Computed values

Crystal & Symmetry & Theory & E_f [eV per atom] \\
\hline
Rh2Zn6Ga & C2/m & DFT-r2SCAN & -0.32 \\
monoclinic C7H6N4O2 & No. 14 & r2SCAN+rVV10 & -0.25 \\